{"compound": "the transition state in the aqueous oxidation of the Ge-Ge bond of GeH2(GeH3)-GeH3 (a cluster model of germanium) by H2O2", "system": "3 further explicit waters, etchant at 1 mol/L, one-step oxidation; at this point: 2 Ge-O bonds form, Ge-Ge breaks and O-O breaks", "method": "ωB97M-V/SMD//B3LYP-D4", "Wiberg index of the scissile Ge–Ge bond to the leaving group": 0.79, "q_IAO(central Ge) [e]": 0.15, "intrinsic atomic orbital (IAO) charge of the departing germanium [e]": 0.41, "WBI of the forming Ge–O bond": 0.17}
{"compound": "intermediate in the aqueous oxidation of the Ge-Ge bond of Ge(GeH3)(OH)F-GeH3 (a cluster model of germanium) by peracetic acid", "system": "3 further explicit waters, etchant at 1 mol/L, multistep oxidation; at this point: adduct", "method": "ωB97M-V/SMD//B3LYP-D4", "Wiberg index of the scissile Ge–Ge bond to the leaving group": 0.93, "q_IAO(central Ge) [e]": 0.93, "intrinsic atomic orbital (IAO) charge of the departing germanium [e]": 0.28}